First-principles data

According to ωB97M-V//r²SCAN+rVV10, (dimethylamino)trimethylsilane adsorbed on α-cristobalite SiO2(101) with 4.9 Cl per nm² (1.63 nm² cell) (remark: not checked against measurements) has an E_ads of the molecule (negative = bound) of -0.46 eV.